crystal	system	functional	remark	result
amorphous phase of InGaZnO4 (3 K/ps quench)	Zn atom (neighbours O at 1.94, 1.99 and 2.01 Å; H at 1.69 Å; nearest metal Zn at 2.88 Å; 1.69 Å from the defect) at interstitial H (charge -1; as H on metal; nearest metals Zn at 1.7 Å, Zn at 1.9 Å, In at 2.2 Å, Ga at 2.7 Å and Ga at 3.1 Å)	r2SCAN	such values missed their lab check; a learned potential made the glass; usually not the lowest form at this charge; includes a lasting rearrangement of the glass	⁶⁷Zn NMR quadrupolar coupling parameter C_Q -20.5 MHz; η (EFG) 0.60
amorphous In-Zn oxide (In:Zn = 1:3)	Zn atom (bonded to 4 O; 3.56 Å from the defect) at an O vacancy holding two H (charge +2; as one H on metal and a hydroxyl; the missing O was bonded to 3 In and 1 Zn; nearest metals Zn at 2.1 Å, In at 2.1 Å, In at 2.2 Å, In at 2.7 Å and Zn at 2.8 Å)	LAK on r2SCAN geometries	such values missed their lab check; a learned potential made the glass	⁶⁷Zn NMR quadrupolar coupling parameter C_Q 20.8 MHz
amorphous phase of In-Ga-Zn-O with 1:1:2 cation stoichiometry	Zn atom (bonded to 4 O; to 5 O without the defect; 2.50 Å from the defect) at an O vacancy (charge +2; the missing O was bonded to 2 Ga and 1 Zn; nearest metals Zn at 1.9 Å, Ga at 2.2 Å, Zn at 2.5 Å, Zn at 2.6 Å and Ga at 2.9 Å)	HSE06 on r2SCAN geometries	such values missed their lab check; a learned potential made the glass; includes a lasting rearrangement of the glass	⁶⁷Zn NMR quadrupolar coupling parameter C_Q 35.7 MHz
amorphous phase of In-Ga-Zn-O with 3:1:2 cation stoichiometry	Zn atom (bonded to 4 O; to 5 O without the defect; 2.64 Å from the defect) at interstitial H (charge -1; as H on metal; nearest metals In at 1.8 Å, In at 2.1 Å, Zn at 2.6 Å, Ga at 3.1 Å and In at 3.2 Å)	LAK on r2SCAN geometries	such values missed their lab check; a learned potential made the glass; usually not the lowest form at this charge	⁶⁷Zn NMR quadrupolar coupling parameter C_Q -28.1 MHz
amorphous phase of In-Ga-Zn-O with 1:1:4 cation stoichiometry	Zn atom (bonded to 4 O; 2.43 Å from the defect) at an O vacancy (charge +2; the missing O was bonded to 1 In and 3 Zn; nearest metals Zn at 2.4 Å, Zn at 2.4 Å, Zn at 2.4 Å, In at 2.6 Å and Zn at 3.1 Å)	r2SCAN	such values missed their lab check; a learned potential made the glass; includes a lasting rearrangement of the glass	⁶⁷Zn NMR quadrupolar coupling parameter C_Q 18.0 MHz; η (EFG) 0.52
amorphous phase of In-Ga-Zn-O with 2:2:1 cation stoichiometry	Zn atom (bonded to 4 O at 1.91 to 2.05 Å), defect-free, melt-quenched sample 4	HSE06 on r2SCAN geometries	such values missed their lab check; a learned potential made the glass	⁶⁷Zn NMR quadrupolar coupling parameter C_Q -18.4 MHz
amorphous Ga-Zn oxide (Ga:Zn = 1:2)	Zn atom (bonded to 4 O at 1.95 to 2.05 Å), defect-free, quenched sample 1	HSE06 on r2SCAN geometries	such values missed their lab check; a learned potential made the glass; the sign means little, as η is near 1	⁶⁷Zn NMR quadrupolar coupling parameter C_Q -21.0 MHz
amorphous In-Ga-Zn oxide (In:Ga:Zn = 2:1:2)	Zn atom (bonded to 5 O; to 4 O without the defect; 1.92 Å from the defect) at an O vacancy (charge +2; the missing O was bonded to 2 In, 1 Ga and 1 Zn; nearest metals Zn at 1.9 Å, Ga at 2.0 Å, In at 2.4 Å, In at 2.6 Å and Ga at 3.3 Å)	LAK on r2SCAN geometries	such values missed their lab check; a learned potential made the glass	⁶⁷Zn NMR quadrupolar coupling parameter C_Q -4.2 MHz
amorphous phase of In-Ga-Zn-O with 1:3:2 cation stoichiometry	Zn atom (bonded to 4 O; to 5 O without the defect; 2.65 Å from the defect) at an O vacancy holding two H (charge +2; as one H on metal and a hydroxyl; the missing O was bonded to 2 In, 1 Ga and 1 Zn; nearest metals Ga at 1.7 Å, In at 2.2 Å, Zn at 2.6 Å, In at 2.7 Å and Ga at 3.7 Å)	r2SCAN	such values missed their lab check; a learned potential made the glass	⁶⁷Zn NMR quadrupolar coupling parameter C_Q 27.1 MHz; η (EFG) 0.17
amorphous In-Ga-Zn oxide (In:Ga:Zn = 4:2:3)	Zn atom (bonded to 4 O at 1.89 to 2.02 Å), defect-free, quenched sample 4	r2SCAN with semicore states	such values missed their lab check; a learned potential made the glass	⁶⁷Zn NMR quadrupolar coupling parameter C_Q -19.4 MHz
amorphous phase of In-Ga-Zn-O with 1:3:6 cation stoichiometry	Zn atom (bonded to 4 O; 2.59 Å from the defect) at interstitial H (charge +1; as a hydroxyl; nearest metals Ga at 2.4 Å, Zn at 2.4 Å, Zn at 2.6 Å, Ga at 3.2 Å and Zn at 3.4 Å)	HSE06 on r2SCAN geometries	such values missed their lab check; a learned potential made the glass; the sign means little, as η is near 1	⁶⁷Zn NMR quadrupolar coupling parameter C_Q 33.8 MHz
amorphous phase of In-Ga-Zn-O with 2:1:3 cation stoichiometry	Zn atom (bonded to 4 O; 3.89 Å from the defect) at interstitial H (charge +1; as a hydroxyl; nearest metals In at 2.3 Å, Zn at 2.5 Å, In at 2.6 Å, Zn at 3.0 Å and In at 3.1 Å)	r2SCAN	such values missed their lab check; a learned potential made the glass	⁶⁷Zn NMR quadrupolar coupling parameter C_Q -23.8 MHz; η (EFG) 0.67
amorphous phase of In-Ga-Zn-O with 3:1:1 cation stoichiometry	Zn atom (bonded to 3 O; to 4 O without the defect; 1.99 Å from the defect) at an O vacancy holding one H (charge -1; as H on metal; the missing O was bonded to 2 In and 1 Zn; nearest metals Ga at 1.1 Å, Zn at 1.8 Å, Zn at 2.0 Å, In at 3.3 Å and Zn at 3.4 Å)	r2SCAN	such values missed their lab check; a learned potential made the glass; it may ionize in a larger cell; metals trap two of the electrons, and in HSE06 such forms are almost never as stable as charge +1	⁶⁷Zn NMR quadrupolar coupling parameter C_Q 36.2 MHz; η (EFG) 0.77
amorphous phase of In-Ga-Zn-O with 1:2:1 cation stoichiometry	Zn atom (bonded to 4 O; to 5 O without the defect; 1.99 Å from the defect) at an O vacancy holding two H (charge +2; as one H on metal and a hydroxyl; the missing O was bonded to 2 In, 1 Ga and 1 Zn; nearest metals Zn at 2.0 Å, Ga at 2.1 Å, In at 2.5 Å, In at 2.9 Å and Ga at 3.2 Å)	r2SCAN	such values missed their lab check; a learned potential made the glass	⁶⁷Zn NMR quadrupolar coupling parameter C_Q -14.3 MHz; η (EFG) 0.69